{"compound": "bixbyite In2O3(111) ALD starting surface with 3.4 bridging hydroxyls (OH) per nm²", "system": "reaction OH* + N2H4 → NHNH2* + H2O (surface group's replacement), 1.78 nm² supercell", "method": "r2SCAN+rVV10", "ZPE correction to the activation barrier, relative to the adsorbed state [eV]": -0.05, "zero-point vibrational contribution to the energy of the activated complex, relative to the separated reactants [eV]": 0.04, "ZPE correction to the adsorption energy of the unreacted adsorbed state [eV]": 0.10, "ZPE correction to the reaction energy, separated reactants → separated products [eV]": -0.03}